crystal	symmetry	method	result
tetragonal platinum zinc silicide Pt5ZnSi	P4/mmm	HSE06 hybrid DFT	lowest optical phonon at the zone centre (negative if imaginary) 59.17 cm⁻¹
Rb2UO4	I4/mmm	GGA-PBEsol	lowest optical phonon at the zone centre (negative if imaginary) 74.92 cm⁻¹; mean electronic relative permittivity 3.916; long-wavelength refractive index (mean over directions) 1.979; birefringence (extraordinary less ordinary index) -0.263